DFT results

HSE06-D3(BJ)//r2SCAN+rVV10 gives the reaction Ge (adatom) + In (top layer) → Ge (top layer) + In (adatom) (incorporation of an adatom) on bare InN(11-20) surface (1.40 nm² simulation cell) (remark: not checked against measurements) a ΔE_inc (negative if favourable) of -1.66 eV.